DFT results

MS2 run on ScAlO3 perovskite finished: bulk modulus = 226 GPa [observed: bulk modulus = 232 GPa (orthorhombic perovskite, 298 K)]
revPBE+D3 run on vaesite (NiS2) (remark: D3 may have made this false) finished: bulk modulus = 112 GPa [observed: bulk modulus = 109 GPa (vaesite, linear P-V fit to 4 GPa, static compression)]